Relaxed structures from a DFT study of interstitial H in Al4Sb3As (P-43m)

They can include metastable forms and reference structures, such as a clean host or a free molecule. Learned potentials proposed many of the starting structures, and made any amorphous part.

A periodic cell (Al24As6HSb18, charge +1), relaxed in r2SCAN+rVV10 with forces of up to 0.35 eV/Å left:
49
Lattice="-6.0351 -6.0351 6.0351 -6.0351 6.0351 6.0351 -6.0351 0 -12.0703" pbc="T T T"
Al -7.489 1.421 -7.466
Sb -8.987 -2.952 -6.096
As -6.017 0.019 -6.032
Sb -9.048 3.009 -6.025
H -11.356 -5.419 -5.331
Al -7.447 -1.413 -4.579
Al -10.622 1.444 -4.584
Al -4.583 1.468 -4.589
Al -10.267 -4.225 -4.232
Sb -6.041 -3.021 -3.016
Sb -12.129 -2.95 -2.952
Sb -15.079 0.004 -3.019
Sb -9.056 -0.002 -3.021
Sb -3.043 -0.02 -3.045
Sb -12.065 3.011 -3.015
Sb -6.036 3.017 -3.015
Al -4.606 -1.447 -1.454
Al -7.489 1.448 -1.456
Al -10.611 -1.414 -1.409
Al -13.489 1.419 -1.446
Al -10.644 4.582 -1.426
Sb -9.044 -3.017 -0.001
As -12.056 0.019 0.027
As -6.046 -0.006 -0.018
Sb -9.058 3.012 -0.007
Al -13.492 -1.453 1.429
Al -7.483 -1.442 1.44
Al -4.599 1.424 1.417
Al -7.492 4.58 1.433
Al -10.609 1.461 1.468
Sb -6.029 -3.013 3.006
Sb -9.054 -0.01 3.016
Sb -3.029 0.008 3.013
Sb -6.06 2.973 2.974
Sb -15.024 -0.05 3.082
Al -7.556 -4.541 4.512
Al -4.545 4.489 4.495
Al -10.624 -1.448 4.585
Al -4.615 -1.425 4.58
Al -13.477 1.449 4.63
Al -7.492 1.435 4.579
As -6.238 5.815 5.829
Sb -9.063 -3.018 6.043
As -6.037 0.014 6.033
Sb -9.097 2.979 6.009
As -12.059 -0.016 6.053
Al -7.488 -1.427 7.453
Al -10.634 1.429 7.491
Al -7.575 4.494 7.522

A periodic cell (Al24As6HSb18, charge -1), relaxed in r2SCAN+rVV10 with forces of up to 0.12 eV/Å left:
49
Lattice="-6.0351 -6.0351 6.0351 -6.0351 6.0351 6.0351 -6.0351 0 -12.0703" pbc="T T T"
Al -7.423 1.486 -7.564
Sb -9.03 -2.957 -6.067
As -6.058 0.018 -6.04
Sb -8.998 2.973 -6.036
Al -10.398 -4.91 -4.907
Al -13.47 -1.495 -4.551
Al -7.5 -1.414 -4.569
Al -10.607 1.446 -4.601
Al -4.609 1.45 -4.589
Sb -11.912 -3.131 -3.158
Sb -15.042 0.022 -3.052
Sb -6.052 -3.005 -3.005
Sb -9.071 0.013 -2.979
Sb -3.055 0 -3.028
Sb -12.033 3.053 -3.039
Al -10.688 -1.475 -1.477
Al -13.508 1.495 -1.478
Al -4.612 -1.422 -1.423
Al -7.494 1.471 -1.424
Al -10.618 4.596 -1.407
Al -16.459 -1.141 -1.14
Sb -9.082 -2.987 0.018
H -15.573 -0.004 0.026
As -12.109 0 -0.004
As -6.056 0.028 0.037
As -0.237 0.01 0
Sb -9.051 3.025 0.055
Al -13.531 -1.463 1.476
Al -1.534 -1.467 1.484
Al -7.503 -1.433 1.475
Al -10.647 1.435 1.452
Al -4.64 1.506 1.508
Al -7.449 4.552 1.533
Sb -12.051 -3.011 3.049
Sb -6.048 -3.012 3.04
Sb -9.055 0.035 3.048
Sb -3.053 0.026 3.034
Sb -15.064 -0.021 3.084
Sb -5.9 3.152 3.168
Al -7.587 -4.539 4.574
Al -10.637 -1.408 4.622
Al -4.615 -1.406 4.608
Al -13.537 1.476 4.623
Al -7.45 1.519 4.575
Sb -9.099 3.007 6.039
Sb -9.095 -2.982 6.069
As -12.114 0.009 6.071
As -6.067 0.021 6.051
Al -10.641 1.435 7.497

A periodic cell (Al24As6HSb18, atomic moments summing to 0.4 μB), relaxed in r2SCAN+rVV10 with forces of up to 0.24 eV/Å left:
49
Lattice="-6.0351 -6.0351 6.0351 -6.0351 6.0351 6.0351 -6.0351 0 -12.0703" pbc="T T T"
Al -7.489 1.446 -7.489
Sb -8.955 -2.922 -6.062
As -6.011 0.051 -6.054
As -12.067 0.005 -6.032
Sb -9.051 3.014 -6.027
H -11.362 -5.267 -5.316
Al -13.508 -1.44 -4.596
Al -7.419 -1.387 -4.588
Al -10.619 1.446 -4.583
Al -4.591 1.489 -4.617
Al -10.334 -4.265 -4.3
Sb -3.074 -0.024 -3.079
Sb -6.047 -3.013 -3.009
Sb -15.078 -0.007 -3.004
Sb -9.052 -0.006 -3.019
Sb -12.07 3.017 -3.022
Sb -12.089 -2.918 -2.92
Al -4.597 -1.456 -1.451
Al -7.487 1.448 -1.458
Al -10.61 -1.389 -1.377
Al -13.497 1.444 -1.433
Al -10.634 4.601 -1.446
Sb -9.026 -3.003 0.001
As -12.062 0.045 0.048
As -6.041 -0.011 -0.025
Sb -9.07 3.007 -0.016
Al -13.509 -1.435 1.442
Al -4.592 1.409 1.407
Al -7.498 4.559 1.437
Al -7.461 -1.448 1.453
Al -10.613 1.47 1.483
Sb -12.073 -3.012 3.017
Sb -6.029 -3.029 3.032
Sb -9.051 -0.021 3.02
Sb -3.021 -0.009 3
Sb -6.055 2.949 2.964
Sb -15.017 -0.008 3.091
Al -7.56 -4.611 4.505
Al -4.579 4.486 4.5
Al -10.611 -1.466 4.601
Al -4.592 -1.437 4.593
Al -13.463 1.441 4.645
Al -7.487 1.429 4.589
As -6.301 5.736 5.758
Sb -9.037 -3.037 6.042
Sb -9.118 2.948 6.02
As -12.057 -0.044 6.07
Al -10.646 1.403 7.508
Al -7.573 4.485 7.476

A periodic cell (Al24As6HSb18, charge +1), relaxed in r2SCAN+rVV10 with forces of up to 0.41 eV/Å left:
49
Lattice="-6.0351 -6.0351 6.0351 -6.0351 6.0351 6.0351 -6.0351 0 -12.0703" pbc="T T T"
Sb -9.058 0.017 -9.045
Al -7.481 1.444 -7.493
Sb -9.036 3.057 -6.075
Sb -9.075 -3.006 -6.038
As -6.014 0.028 -6.044
Al -10.855 1.663 -4.802
Al -7.415 -1.488 -4.666
Al -10.636 -4.573 -4.58
Al -4.582 1.454 -4.562
H -9.726 1.011 -3.622
Sb -12.095 -3.001 -3.027
Sb -6.027 -3.009 -2.999
Sb -3.017 0.008 -3.008
Sb -6.049 3.02 -3.017
Sb -12.127 3.058 -2.986
Sb -8.836 -0.224 -2.788
Al -10.61 4.603 -1.456
Al -10.713 -1.491 -1.37
Al -4.577 -1.431 -1.434
Al -13.556 1.441 -1.445
Al -7.392 1.482 -1.341
Sb -9.051 -3.012 0.022
As -12.104 0.023 0.023
Sb -9.068 3.022 0.003
As -5.989 -0.003 0.061
Al -1.478 -1.417 1.437
Al -7.496 4.601 1.447
Al -13.54 -1.433 1.473
Al -7.482 -1.435 1.469
Al -10.627 1.455 1.456
Al -4.574 1.481 1.479
Sb -6.046 -3.013 3.027
Sb -15.1 0.024 3.019
Sb -9.077 -0.002 3.013
Sb -6.056 3.033 3.022
Al -7.49 -4.575 4.597
Al -10.642 -1.436 4.592
Al -4.59 -1.437 4.569
Al -13.527 1.456 4.592
Al -7.522 1.462 4.563
As -6.044 -6.017 6.045
Sb -9.066 -3.005 6.031
As -12.088 0.011 6.034
As -6.083 -0.015 6
Sb -9.062 3.022 6.04
Al -7.523 -1.433 7.49
Al -10.647 1.466 7.476
Sb -9.081 0.022 9.044
Al -10.652 -1.415 10.609

A periodic cell (Al24As6HSb18, charge +1), relaxed in r2SCAN+rVV10 with forces of up to 0.37 eV/Å left:
49
Lattice="-6.0351 -6.0351 6.0351 -6.0351 6.0351 6.0351 -6.0351 0 -12.0703" pbc="T T T"
Al -7.472 -1.439 -10.625
Sb -9.032 0.025 -9.066
Al -10.582 -1.438 -7.491
Al -7.479 1.472 -7.479
As -12.025 0.055 -6.077
Sb -9.032 -2.997 -6.037
As -6.037 0.017 -6.042
Sb -9.02 3.048 -6.033
Al -10.594 -4.577 -4.613
Al -7.47 -1.429 -4.588
Al -10.589 1.491 -4.587
Al -4.597 1.458 -4.593
Al -13.288 -1.218 -4.402
Sb -12.003 -3.021 -2.989
Sb -6.037 -3.007 -3.023
Sb -9.046 0.013 -3.028
Sb -3.03 -0.016 -3.045
Sb -12.061 3.033 -3.022
Al -4.596 -1.446 -1.453
Al -10.622 4.608 -1.451
Al -16.636 -1.454 -1.446
Al -10.588 -1.411 -1.42
Al -13.502 1.474 -1.443
Al -7.496 1.457 -1.449
Sb -9.063 -3.015 0.01
As -18.085 -0.002 0
As -12.063 0.02 0
As -6.088 -0.039 -0.014
Sb -9.058 3.029 -0.014
Al -10.623 1.473 1.442
Al -7.489 4.584 1.426
Al -7.509 -1.464 1.457
Al -13.499 -1.419 1.456
Al -4.684 1.361 1.473
Sb -12.063 -3.007 3.034
Sb -6.022 -2.99 3.024
Sb -15.086 0.013 3.014
Sb -9.038 0.034 3.011
Sb -6.027 3.042 3.005
Al -7.416 -4.658 4.513
Al -10.667 -1.333 4.562
Al -13.532 1.477 4.577
Al -7.487 1.491 4.58
Sb -9.253 -3.225 5.821
Sb -9.049 3.044 6.032
As -12.094 0.042 6.05
H -8.212 -2.557 7.055
Al -10.626 1.488 7.465
Sb -9.075 0.046 9.057

A periodic cell (Al24As6HSb18, atomic moments summing to 0.5 μB), relaxed in r2SCAN+rVV10:
49
Lattice="-6.0351 -6.0351 6.0351 -6.0351 6.0351 6.0351 -6.0351 0 -12.0703" pbc="T T T"
Sb -9.024 -0.036 -9.038
Al -10.61 -1.466 -7.472
Al -7.455 1.403 -7.462
Al -10.602 4.574 -7.484
Sb -9.043 -3.038 -6.031
As -12.067 -0.019 -6.026
As -6.005 -0.043 -6.013
Sb -9.034 2.991 -6.041
As -12.046 6.004 -6.02
Al -10.598 -4.615 -4.582
Al -13.501 -1.478 -4.578
Al -7.449 -1.494 -4.555
Al -10.602 1.418 -4.585
Al -4.548 1.407 -4.574
Sb -12.058 -3.06 -3.011
Sb -9.03 -0.033 -3.012
Sb -2.929 0 -3.026
Sb -12.078 2.982 -3.039
Sb -6.013 2.967 -3.009
H -5.772 -0.68 -2.784
Al -4.703 -1.337 -1.564
Al -10.608 -1.484 -1.46
Al -10.632 4.547 -1.456
Al -13.514 1.423 -1.446
Al -7.458 1.402 -1.429
Sb -9.039 -3.032 0.005
As -12.062 -0.045 -0.013
Sb -9.044 2.994 -0.009
As -6.038 0.002 0.074
Al -10.573 1.373 1.413
Al -13.492 -1.493 1.455
Al -7.466 -1.486 1.474
Al -4.558 1.428 1.487
Al -7.454 4.534 1.451
Sb -6.005 -3.046 3.029
Sb -15.075 -0.048 3.019
Sb -9.034 -0.04 3.035
Sb -12.094 2.863 2.988
Sb -6.018 2.986 3.043
Al -7.437 -4.603 4.615
Al -10.61 -1.489 4.591
Al -13.534 1.373 4.64
Al -7.49 1.437 4.607
Sb -9.037 -3.048 6.048
Sb -9.119 3.049 5.956
As -12.049 -0.047 6.05
Al -10.605 1.443 7.461
Al -7.501 4.55 7.451
Sb -9.04 -0.012 9.038

A periodic cell (Al24As6HSb18, atomic moments summing to 0.5 μB), relaxed in r2SCAN+rVV10:
49
Lattice="-6.0351 -6.0351 6.0351 -6.0351 6.0351 6.0351 -6.0351 0 -12.0703" pbc="T T T"
Al -7.494 1.447 -7.518
Sb -9.085 -3.026 -6.072
As -6.063 0.004 -6.056
Sb -9.055 2.997 -6.045
Al -10.659 -4.591 -4.623
Al -7.517 -1.452 -4.625
Al -10.659 1.432 -4.624
Al -4.632 1.463 -4.594
Sb -12.091 -3.01 -3.052
Sb -6.074 -3.023 -3.053
Sb -9.068 0.009 -3.051
Sb -3.063 -0.019 -3.056
Sb -12.099 3.011 -3.049
Al -4.619 -1.463 -1.476
Al -10.653 -1.433 -1.485
Al -13.557 1.439 -1.492
Al -7.492 1.464 -1.484
Al -10.655 4.594 -1.479
Sb -9.113 -3.018 -0.037
As -12.116 -0.004 -0.039
As -6.078 -0.022 -0.039
Sb -9.092 3.01 -0.044
Al -13.515 -1.464 1.449
Al -7.522 -1.471 1.399
Al -4.661 1.4 1.444
Al -10.673 1.452 1.393
Al -7.533 4.57 1.415
Sb -9.073 0.019 2.928
Sb -6.058 -3.013 2.979
Sb -15.127 -0.009 2.972
Sb -3.032 -0.012 2.987
Sb -6.055 3.027 2.991
Sb -12.023 -2.964 3.069
Al -7.466 -4.646 4.507
Al -7.517 1.437 4.532
Al -13.592 1.462 4.539
Al -4.619 -1.452 4.559
Al -4.582 4.567 4.569
Al -10.543 -1.31 4.691
H -9.37 -0.701 5.846
Sb -9.036 -3.154 6.035
As -12.186 0.035 6.018
As -6.079 -0.013 5.992
Sb -9.089 2.993 5.996
As -6.051 6.007 6
Al -7.538 -1.468 7.431
Al -10.671 1.425 7.437
Al -7.516 4.565 7.439
Sb -9.091 -0.013 9.01

A periodic cell (Al24As6HSb18, charge -1), relaxed in r2SCAN+rVV10 with forces of up to 0.13 eV/Å left:
49
Lattice="-6.0351 -6.0351 6.0351 -6.0351 6.0351 6.0351 -6.0351 0 -12.0703" pbc="T T T"
Al -7.439 1.363 -7.537
Sb -9.049 -3.025 -6.048
As -6.019 -0.03 -6.026
Sb -9.041 2.791 -6.042
Al -10.618 -4.589 -4.582
Al -7.498 -1.454 -4.588
Al -10.659 1.364 -4.563
Al -4.64 1.48 -4.552
Sb -12.082 -3.003 -3.022
Sb -6.038 -3.016 -3.008
Sb -9.052 -0.023 -2.984
Sb -3.031 0.002 -3.038
Sb -12.035 3.043 -3.036
Al -13.507 1.465 -1.493
Al -7.453 1.493 -1.492
Al -10.633 -1.461 -1.429
Al -4.582 -1.429 -1.439
Al -10.592 4.565 -1.408
Al -16.259 -1.157 -1.086
Sb -9.065 -3.03 0.019
H -15.128 -0.347 0.012
As -12.069 0.03 -0.034
As -6.039 0.031 -0.005
Sb -9.018 2.999 0.034
Al -13.789 -1.297 1.216
Al -7.49 -1.433 1.432
Al -10.624 1.438 1.451
Al -4.637 1.502 1.493
Al -7.429 4.543 1.509
Sb -12.186 -2.897 2.907
Sb -6.033 -3.017 3
Sb -9.039 0.011 3.021
Sb -3.025 -0.026 2.97
Sb -15.12 0.025 3.075
Sb -5.867 3.168 3.157
Al -10.658 -1.463 4.541
Al -7.418 1.503 4.521
Al -7.498 -4.586 4.565
Al -4.577 -1.448 4.578
Al -13.515 1.447 4.609
Sb -9.094 -3.036 5.998
As -12.078 -0.018 6.034
As -6.058 -0.023 6.007
Sb -9.045 3.001 6.002
As -6.073 -5.992 6.062
Al -7.5 -1.478 7.432
Al -10.63 1.445 7.45
Al -7.483 4.571 7.454
Sb -9.004 0.033 8.969

A periodic cell (Al24As6HSb18, charge -1), relaxed in r2SCAN+rVV10 with forces of up to 0.12 eV/Å left:
49
Lattice="-6.0351 -6.0351 6.0351 -6.0351 6.0351 6.0351 -6.0351 0 -12.0703" pbc="T T T"
Al -7.466 1.489 -7.548
Sb -9.073 -3.036 -6.126
As -6.045 0.024 -6.091
Sb -9.051 3.053 -6.102
Al -7.483 -1.468 -4.702
Al -10.661 1.488 -4.704
Al -10.648 -4.541 -4.607
Al -4.691 1.479 -4.538
Sb -9.085 -0.001 -3.242
Sb -12.075 3.019 -3.057
Sb -6.095 -2.992 -3.028
Sb -12.001 -2.93 -2.985
Sb -3.035 0.018 -3.048
Sb -6.234 2.879 -2.887
Al -4.585 -1.452 -1.488
Al -13.526 1.417 -1.501
Al -10.631 4.635 -1.509
Al -10.438 -1.288 -1.384
Al -7.87 1.081 -1.173
H -8.901 -0.026 -0.291
Sb -9.098 -3.091 0.003
As -12.081 0.015 -0.013
As -5.972 -0.026 0
Sb -9.118 3.097 -0.001
Al -7.578 -1.384 1.327
Al -13.472 -1.5 1.449
Al -10.658 1.488 1.429
Al -4.577 1.47 1.416
Al -7.495 4.625 1.409
Sb -6.099 -2.982 2.945
Sb -15.087 0.003 2.932
Sb -9.124 -0.01 2.984
Sb -3.011 0.021 2.979
Sb -6.064 3.023 2.978
Al -7.488 -4.571 4.549
Al -10.695 -1.507 4.514
Al -4.607 -1.451 4.509
Al -7.524 1.425 4.526
Al -13.556 1.428 4.561
As -6.041 -6.015 6.003
Sb -9.054 -2.999 5.996
As -12.07 0.003 5.986
As -6.059 0 5.958
Sb -9.053 3.014 5.993
Al -10.655 1.476 7.444
Al -7.491 4.594 7.439
Al -7.46 -1.463 7.454
Sb -9.069 0.004 8.979
Al -10.634 -1.424 10.571

A periodic cell (Al24As6HSb18, charge +1), relaxed in r2SCAN+rVV10 with forces of up to 0.52 eV/Å left:
49
Lattice="-6.0351 -6.0351 6.0351 -6.0351 6.0351 6.0351 -6.0351 0 -12.0703" pbc="T T T"
Al -7.507 1.421 -7.476
H -9.823 -2.622 -7.132
As -6.036 -0.024 -6.065
Sb -9.085 2.975 -6.038
Sb -8.873 -3.291 -5.844
Al -7.458 -1.402 -4.576
Al -10.645 1.419 -4.584
Al -4.603 1.408 -4.585
Al -10.723 -4.719 -4.538
Sb -12.107 -3.06 -3.032
Sb -3.048 -0.055 -3.025
Sb -9.087 -0.036 -3.022
Sb -12.104 2.975 -3.013
Sb -6.061 2.961 -3.018
Al -10.612 -1.537 -1.467
Al -4.631 -1.49 -1.465
Al -13.434 1.283 -1.478
Al -7.504 1.4 -1.449
Al -10.637 4.521 -1.442
Sb -9.065 -3.09 -0.017
As -12.032 -0.115 0.006
As -6.068 -0.053 -0.006
Sb -9.072 2.961 0
Al -13.532 -1.516 1.441
Al -7.542 -1.483 1.415
Al -10.631 1.389 1.439
Al -4.633 1.408 1.434
Al -7.511 4.539 1.442
Sb -6.131 -3.091 2.986
Sb -15.101 -0.077 3.022
Sb -9.084 -0.054 3.021
Sb -3.024 -0.017 3.001
Sb -12.103 2.96 2.989
Sb -6.073 2.965 3.016
Al -4.83 -1.299 4.397
Al -7.542 -4.648 4.604
Al -10.66 -1.496 4.581
Al -13.533 1.388 4.581
Al -7.538 1.416 4.582
Al -4.625 4.526 4.582
Sb -9.098 -3.064 6.03
As -12.096 -0.053 6.033
Sb -9.114 2.973 6.025
As -6.087 5.96 6.026
As -6.099 -0.023 6.069
Al -7.547 -1.507 7.487
Al -10.655 1.399 7.476
Al -7.535 4.511 7.474
Sb -9.097 -0.043 9.063

A periodic cell (Al24As6HSb18, charge +1), relaxed in r2SCAN+rVV10 with forces of up to 0.34 eV/Å left:
49
Lattice="-6.0351 -6.0351 6.0351 -6.0351 6.0351 6.0351 -6.0351 0 -12.0703" pbc="T T T"
As -6.033 0.003 -12.04
Al -7.392 1.327 -7.553
Al -10.605 -1.49 -7.472
Sb -9.219 2.767 -6.237
Sb -9.022 -3.031 -6.022
As -5.989 -0.042 -6.022
H -8.118 3.386 -5.021
Al -10.6 -4.587 -4.588
Al -13.516 -1.503 -4.562
Al -7.444 -1.48 -4.575
Al -4.532 1.418 -4.598
Al -13.495 4.538 -4.598
Al -10.689 1.324 -4.546
Sb -12.031 -3.032 -2.995
Sb -15.046 -0.002 -3.01
Sb -9.005 -0.015 -3.017
Sb -2.989 -0.027 -3.008
Sb -12.033 3.003 -3.012
Al -10.555 -1.48 -1.441
Al -4.557 -1.468 -1.438
Al -7.449 1.43 -1.43
Al -13.493 1.451 -1.441
Al -10.572 4.54 -1.426
Sb -9.003 -3.04 0.011
As -11.997 0.013 -0.028
As -6.007 -0.024 0.007
Sb -8.989 3.004 0.022
Al -7.44 -1.471 1.457
Al -10.561 1.448 1.465
Al -4.568 1.417 1.46
Al -7.431 4.574 1.475
Al -13.266 -1.266 1.637
Sb -6.01 -3.048 3.027
Sb -3.005 -0.068 2.999
Sb -15.086 -0.004 3.03
Sb -9.013 -0.029 3.019
Sb -12.033 2.992 3.028
Sb -11.972 -3.058 3.063
Sb -5.992 2.989 3.058
Al -7.471 -4.599 4.591
Al -10.556 -1.45 4.631
Al -13.476 1.426 4.601
Al -7.465 1.414 4.6
As -6.058 -0.079 6.038
As -12.036 -0.021 6.05
Sb -9.029 2.986 6.031
Sb -9.034 -3.056 6.062
Al -10.596 1.434 7.489
Al -10.633 -1.367 10.618

A periodic cell (Al24As6HSb18, atomic moments summing to 0.5 μB), relaxed in r2SCAN+rVV10 with forces of up to 0.11 eV/Å left:
49
Lattice="-6.0351 -6.0351 6.0351 -6.0351 6.0351 6.0351 -6.0351 0 -12.0703" pbc="T T T"
Al -7.511 1.423 -7.534
Sb -9.105 -3.026 -6.074
As -6.071 -0.009 -6.073
Sb -9.074 2.938 -6.039
Al -10.691 -4.591 -4.634
Al -7.527 -1.454 -4.63
Al -10.681 1.425 -4.594
Al -4.639 1.452 -4.625
Sb -6.077 -3.014 -3.051
Sb -3.071 -0.004 -3.068
Sb -12.112 -3.008 -3.044
Sb -9.082 -0.007 -3.042
Sb -12.102 3.024 -3.033
Al -10.667 -1.44 -1.473
Al -4.634 -1.432 -1.479
Al -13.585 1.433 -1.496
Al -7.511 1.455 -1.481
Al -10.641 4.587 -1.472
Al -16.561 -1.288 -1.327
H -15.359 -0.265 -0.592
Sb -9.098 -3.018 -0.036
As -12.129 -0.004 -0.041
As -6.074 0.015 -0.019
As -0.123 0.031 -0.008
Sb -9.073 3.014 -0.018
Al -13.572 -1.467 1.402
Al -1.502 -1.462 1.429
Al -7.531 -1.442 1.409
Al -10.674 1.449 1.404
Al -4.638 1.478 1.435
Al -7.497 4.583 1.436
Sb -12.099 -3.004 2.988
Sb -6.088 -3.011 2.984
Sb -15.145 -0.006 2.959
Sb -9.072 0.035 2.977
Sb -3.069 0 2.975
Sb -5.986 3.107 3.051
Al -7.559 -4.582 4.535
Al -10.656 -1.415 4.542
Al -4.623 -1.447 4.549
Al -13.584 1.45 4.527
Al -7.481 1.484 4.544
Sb -9.117 -3.013 5.983
As -12.139 0.005 5.977
As -6.071 0 5.991
Sb -9.092 3.02 5.989
Al -7.504 -1.479 7.408
Al -10.717 1.477 7.399
Sb -9.067 0.05 8.896

A periodic cell (Al24As6HSb18, atomic moments summing to 0.4 μB), relaxed in r2SCAN+rVV10 with forces of up to 0.13 eV/Å left:
49
Lattice="-6.0351 -6.0351 6.0351 -6.0351 6.0351 6.0351 -6.0351 0 -12.0703" pbc="T T T"
Al -7.472 -1.429 -10.591
Sb -9.046 0.018 -9.021
Al -10.627 -1.428 -7.459
Al -7.481 1.478 -7.453
As -12.073 -6.014 -6.012
Sb -9.06 -2.981 -6
As -12.058 0.019 -5.995
As -6.052 0.027 -5.996
Sb -9.07 3.03 -6.009
Al -10.633 -4.56 -4.571
Al -13.508 -1.426 -4.552
Al -4.579 1.464 -4.572
Al -7.447 -1.463 -4.539
Al -10.604 1.449 -4.542
Sb -12.058 -2.993 -2.982
Sb -15.096 0.015 -2.998
Sb -9.031 -0.006 -2.971
Sb -3.028 0.028 -2.97
Sb -12.064 3.029 -2.985
Sb -6.046 3.026 -3.008
Al -16.667 -1.43 -1.423
Al -10.63 -1.409 -1.386
Al -4.611 -1.444 -1.433
Al -13.552 1.483 -1.429
Al -7.495 1.477 -1.402
Al -10.647 4.637 -1.423
Sb -9.045 -3 0.018
As -12.146 0.006 0.003
As -6.048 0.016 0.023
Sb -9.042 3.102 0.002
H -9.276 0.191 0.707
Al -10.507 1.335 1.324
Al -13.55 -1.435 1.478
Al -7.501 -1.416 1.473
Al -4.584 1.448 1.468
Al -7.489 4.636 1.488
Sb -6.033 -2.996 3.029
Sb -15.103 0.031 3.042
Sb -11.974 2.951 2.98
Sb -6.032 3.039 3.023
Sb -9.012 -0.033 3.165
Al -7.474 -4.557 4.614
Al -13.499 1.482 4.585
Al -10.684 -1.461 4.655
Al -7.445 1.511 4.661
Sb -9.045 -2.997 6.072
As -12.086 0.036 6.065
Sb -9.062 3.054 6.072
Al -10.623 1.464 7.504

A periodic cell (Al24As6HSb18, charge -1), relaxed in r2SCAN+rVV10:
49
Lattice="-6.0351 -6.0351 6.0351 -6.0351 6.0351 6.0351 -6.0351 0 -12.0703" pbc="T T T"
As -6.036 0.006 -12.03
Al -7.494 -1.453 -10.594
Sb -9.045 -0.02 -8.995
Al -7.421 1.468 -7.498
Al -10.616 4.576 -7.428
Sb -9.089 -3.069 -6.031
As -6.058 -0.061 -6.02
As -12.078 -0.046 -5.995
Sb -9.043 2.973 -6.019
Al -7.513 -1.498 -4.596
Al -10.633 1.417 -4.575
Al -10.665 -4.563 -4.498
Al -13.472 -1.509 -4.487
Al -4.639 1.314 -4.5
Sb -6.071 -3.016 -2.963
Sb -15.105 -0.02 -2.989
Sb -9.016 0.003 -3.048
Sb -12.073 2.994 -2.995
Sb -3.015 -0.06 -2.929
Sb -11.913 -2.899 -2.84
Al -4.598 -1.49 -1.373
Al -13.521 1.413 -1.423
Al -7.475 1.436 -1.444
Al -10.609 4.552 -1.416
Al -10.256 -1.259 -1.089
Sb -9.062 -3.318 0.043
As -6.025 0.014 0.011
Sb -9.058 2.975 0.039
H -9.052 -0.376 0.05
As -12.081 0.009 0.068
Al -7.833 -1.274 1.164
Al -13.51 -1.487 1.456
Al -10.646 1.444 1.524
Al -4.585 1.416 1.503
Al -7.5 4.549 1.495
Sb -6.189 -2.898 2.93
Sb -12.045 -3.02 3.046
Sb -15.092 -0.056 3.013
Sb -9.093 -0.002 3.107
Sb -6.042 2.989 3.077
Al -7.445 -4.561 4.583
Al -4.635 -1.51 4.578
Al -13.475 1.32 4.588
Al -10.593 -1.5 4.669
Al -7.488 1.415 4.653
Sb -9.017 -3.064 6.113
As -12.05 -0.064 6.097
Sb -9.068 2.974 6.108
Al -10.691 1.466 7.579

A periodic cell (Al24As6HSb18, charge -1), relaxed in r2SCAN+rVV10 with forces of up to 0.11 eV/Å left:
49
Lattice="-6.0351 -6.0351 6.0351 -6.0351 6.0351 6.0351 -6.0351 0 -12.0703" pbc="T T T"
Sb -9.034 0.004 -8.847
Al -10.644 -1.458 -7.391
Al -7.458 1.494 -7.382
Sb -9.055 -3.025 -5.963
As -12.076 0.034 -5.995
As -6.026 0.008 -5.975
Sb -9.068 3.062 -5.987
Al -10.631 -4.608 -4.551
Al -13.521 -1.39 -4.536
Al -7.484 -1.441 -4.529
Al -4.563 1.435 -4.54
Al -10.647 1.492 -4.54
Sb -12.146 3.102 -3.06
Sb -12.079 -3.01 -2.992
Sb -6.001 -2.986 -2.972
Sb -9.072 0.027 -2.988
Sb -2.97 -0.002 -2.997
Sb -15.102 0.017 -2.948
Al -10.631 -1.435 -1.419
Al -4.528 -1.398 -1.366
Al -13.509 1.503 -1.437
Al -7.505 1.48 -1.426
Al -10.656 4.58 -1.433
Sb -9.066 -3.011 0.03
As -12.079 0.027 0.019
As -6.11 -0.025 -0.019
Sb -9.065 3.045 0.029
H -3.161 0.006 0.266
Al -4.195 1.071 1.139
Al -1.629 -1.295 1.383
Al -13.521 -1.417 1.485
Al -7.497 -1.443 1.476
Al -10.627 1.465 1.471
Al -7.424 4.538 1.514
Sb -5.848 2.888 2.872
Sb -12.058 -3.002 3.045
Sb -5.999 -2.991 3.017
Sb -9.046 0.027 3.037
Sb -15.09 0.013 3.073
Al -7.393 1.497 4.526
Al -7.473 -4.543 4.601
Al -10.627 -1.398 4.614
Al -13.506 1.48 4.616
Al -4.649 4.546 4.568
As -6.04 -6.013 6.036
Sb -9.005 -2.923 6.027
Sb -9.027 2.962 6.019
As -12.087 0.013 6.072
Al -10.6 1.442 7.496
